Computed values

When trigonal TiMo2S8 (space group P-3m1) (at 1 GPa) is calculated with HSE06+D3(BJ), the volume is 21.3 Å³ per atom. We ran rev-vdW-DF2 on trigonal Ge2SnS3Se3 (space group P3m1) and found that its volume is 22.5 Å³ per atom. We ran r2SCAN on trigonal BaTiAs2O8 (space group P-3) (+1.5% biaxial strain in the (0001) plane) and found that its volume is 14.6 Å³ per atom. We ran PBEsol on orthorhombic Cu2SiTe3 (space group Imm2) and found that its volume is 25.4 Å³ per atom.